Simulation summary

With r2SCAN+D4, we obtain for H₃PO (space group R3m, rhombohedral) a density of 1.46 g/cm³ and an energy above competing phases of 130 meV/atom.
With r2SCAN+U, we obtain for FeCuYBaO₅ (space group P4mm, tetragonal) a density of 6.10 g/cm³ and an energy above competing phases of -15 meV/atom.